RPBE//rev-vdW-DF2 predicts that an adsorbed hydrogen atom on an iridium (211) surface already carrying 1.6 cyclopentadienyl ligands per square nanometer (1.82 nm² cell) (remark: the same calculation in rev-vdW-DF2 missed its lab check on clean surfaces; the clean surface's cell may differ in width) has an adsorption energy difference from the bare surface (positive if weaker) of 0.01 eV. r2SCAN+rVV10//rev-vdW-DF2 predicts that SiH3SiHSiH3 adsorbed on a Ni/Si-terminated NiSi(111) slab already carrying 0.6 iPr-dad per nm² (1.54 nm² cell, iPr-dad: 1,4-diisopropyl-1,4-diazabutadiene) (remark: the same calculation in rev-vdW-DF2 missed its lab check on clean surfaces; the clean surface's cell may differ in width) has an adsorption energy difference from the bare surface (positive if weaker) of -0.03 eV. rev-vdW-DF2 predicts that Ru(Me-amd)2(CO)2 adsorbed on Ru(0001) precovered with 23.9 B per nm² (1.59 nm² cell, Me-amd: N,N'-dimethylacetamidinate) (remark: this method missed its lab check on clean surfaces; the surface itself rearranges; the search may have missed a lower arrangement of the layer; the clean surface was searched harder than the layer; it binds differently on the clean surface) has an adsorption energy difference from the bare surface (positive if weaker) of 1.80 eV. rev-vdW-DF2 gives MoO2(acac)2 adsorbed on Mo(110) precovered with 4.6 H per nm² (1.75 nm² cell, acac: acetylacetonate) (remark: this method missed its lab check on clean surfaces; an adsorbed state may be short-lived) an adsorption energy difference from the bare surface (positive if weaker) of 0.03 eV. rev-vdW-DF2 gives AlI3 adsorbed on Al/Ni-terminated NiAl(110) precovered with 7.5 Cl per nm² (0.94 nm² cell) (remark: this method missed its lab check on clean surfaces; it may split as it lands; it binds differently on the clean surface) an adsorption energy difference from the bare surface (positive if weaker) of 0.86 eV. r2SCAN+rVV10//rev-vdW-DF2 gives a SiH3CH3 adsorbate on Si-terminated Mo3Si(110) bearing 8.9 Cl atoms nm⁻² (1.35 nm² cell) (remark: the same calculation in rev-vdW-DF2 missed its lab check on clean surfaces; it binds differently on the clean surface) an adsorption energy difference from the bare surface (positive if weaker) of 1.25 eV. r2SCAN+rVV10//rev-vdW-DF2 predicts that AlI3 on Al/Rh-terminated RhAl(110) with 4.9 preadsorbed I atoms/nm² (1.01 nm² cell) (remark: the same calculation in rev-vdW-DF2 missed its lab check on clean surfaces; an adsorbed state may be short-lived; it may split as it lands; the clean surface was searched harder than the layer) has an adsorption energy difference from the bare surface (positive if weaker) of 2.71 eV. optB88-vdW//rev-vdW-DF2 gives AlH(CH3) adsorbed on the CH3-precovered (7.8 nm⁻²), Al/Ir-terminated IrAl(110) surface (1.02 nm² cell) (remark: the same calculation in rev-vdW-DF2 missed its lab check on clean surfaces; the surface itself rearranges; the layer rearranges into a higher form than its reference, and a lower one may exist; a bond is so stretched that an adsorbate may be little more than its pieces) an adsorption energy difference from the bare surface (positive if weaker) of 1.86 eV. rev-vdW-DF2 predicts that CH2OH on F-precovered Rh(111) (11.9 F/nm²) (1.01 nm² cell) (remark: this method missed its lab check on clean surfaces; includes a transfer of charge that depends on the cell, and is probably overstated; it binds differently on the clean surface) has an adsorption energy difference from the bare surface (positive if weaker) of -0.96 eV. RPBE//rev-vdW-DF2 gives SiH2I2 adsorbed on Si-terminated MnP-type RhSi(011) (axes b < a < c) precovered with 4.4 PF3 per nm² (1.58 nm² cell) (remark: the same calculation in rev-vdW-DF2 missed its lab check on clean surfaces; an adsorbed state may be short-lived; it may split as it lands; it binds differently on the clean surface) an adsorption energy difference from the bare surface (positive if weaker) of -0.05 eV. r2SCAN+rVV10//rev-vdW-DF2 gives SiH2I2* on Si-terminated IrSi(011) (b < a < c) at a preadsorbed Cl coverage of 8.9 nm⁻² (1.57 nm² cell) (remark: the same calculation in rev-vdW-DF2 missed its lab check on clean surfaces; it may split as it lands; an adsorbed state may be short-lived; it binds differently on the clean surface) an adsorption energy difference from the bare surface (positive if weaker) of 0.42 eV.